At the r²SCAN+U level, the (001) surface plane of monoclinic Na2Cu(SO4)2 in C2/m shows a surface energy σ of 0.18 J/m2. According to r²SCAN+rVV10, the (100) surface plane of tetragonal Na7BiS2 in I4_1md has a surface energy σ of 0.54 J/m2. According to r²SCAN, the (30-1) surface plane of monoclinic LaSc3Se6 in P2_1/m has a surface energy σ of 0.47 J/m2. At the r²SCAN level, the (10-10) surface plane of hexagonal HfNi6Si4 in P-6m2 (NM calculation) shows a surface energy σ of 2.06 J/m2. According to r²SCAN+rVV10, the (312) surface plane of tetragonal Cu3PTe4 in I-42m has a surface energy σ of 0.51 J/m2. According to r²SCAN, the (10-1) surface plane of monoclinic Cs2GaAlSe4 in C2/c has a surface energy σ of 0.31 J/m2. At the r²SCAN+rVV10 level, the (0001) surface plane of trigonal AcO in P-3m1 shows a surface energy σ of 0.40 J/m2. According to r²SCAN, the (100) surface of Mg17Hg12 in I-43m has a surface energy σ of 0.58 J/m2. According to r²SCAN, the (210) surface plane of orthorhombic TaNiAs in Pnma (NM calculation) has a surface energy σ of 1.43 J/m2. According to r²SCAN, the (0001) surface plane of trigonal BiZnAsO6 in P-31c has a surface energy σ of 0.84 J/m2. At the r²SCAN level, the (0001) surface plane of rhombohedral Ti3CdTlB4 in R3m shows a surface energy σ of 0.73 J/m2. At the r²SCAN level, the (001) surface plane of monoclinic Pd2ZnSi in P2_1 shows a surface energy σ of 1.29 J/m2.